DFT results

## ordered Sr0.5Ca0.5SnO3 (space group No. 121)
DFT-LDA results
heat of formation: -2.6 eV per atom

## HfAuGe (space group No. 139)
PET-MAD-S 1.6 (machine-learned potential) results
heat of formation: -0.5 eV per atom

## Ba2ScTaO6 (space group No. 123)
DFT-LDA results
heat of formation: -3.5 eV per atom

## HfSi2O6 (space group No. 21)
DFT (PBE) results
remark: doubtful: it includes the strain energy of another functional's geometry
heat of formation: -2.9 eV per atom